First-principles data

Q: What does HSE06 on r²SCAN geometries give for an O atom (bonded to 1 In and 3 Zn; 3.26 Å from the defect) at an O vacancy (charge +2; the missing O was bonded to 2 In and 1 Ga; nearest metals In at 2.6 Å, In at 2.6 Å, Zn at 2.8 Å, In at 2.9 Å and Ga at 3.1 Å) in amorphous InGaZnO4 (cooled at 270 K/ps) (remark: such values missed their lab check; a learned potential made the glass)?
A: The ¹⁷O quadrupolar coupling constant C_Q is 1.96 MHz.